When the elementary step HI* → H* + I* on O/Mo(110) (O precoverage 10.7 nm⁻²) (1.12 nm² cell) is calculated with RPBE//rev-vdW-DF2 (remark: the layer rearranges into a lower form than its reference; the layer has a lower arrangement that the search missed; the saddle is mainly another motion than the bond's breaking), the reverse activation barrier from the separately adsorbed products is 1.96 eV.

When the reaction N2* → 2 N* on Rh(111) precovered with 6.0 N per nm² (1.01 nm² cell) is calculated with r2SCAN+rVV10//rev-vdW-DF2 (remark: the same calculation in rev-vdW-DF2 missed its lab check on clean surfaces' barriers; the layer rearranges into a lower form than its reference; the layer has a lower arrangement that the search missed; the slab's lower magnetic state isn't used), the reverse activation barrier from the separately adsorbed products is 2.03 eV.